First-principles data

O-vacancy defect near the interface of an amorphous ZrO2 film on amorphous Al2O3, within a-Al2O3, 1.9 Å beyond interface 1, first shell of 3 Al
functional: TASK
remark: one site in one model; one charge is only metastable; includes a wider rearrangement of the stack; not converged with the cell's size; a lower structure may be missing; the same calculation in HSE06 missed its lab check
E_t − E_v (+2/+1), a-ZrO2: 4.74 eV